{"compound": "Mo(110), with half a layer of O in threefold hollows (2×1)", "system": "surface Mo atom (bonded to 2 O and 10 Mo, and to O of the adsorbate; 1.1 Å below the adsorbate-free surface's top heavy atom) beside intact adsorbed benzaldehyde, coverage 0.89 per nm²", "method": "RPBE ΔSCF on r2SCAN+rVV10 geometries", "remark": "its lab check passed, but had no case like this", "BE(Mo 3d5/2) relative to the Fermi edge with single-line experimental calibration [eV]": 228.35, "XPS chemical shift of Mo 3d5/2 from the substrate component [eV]": 0.45}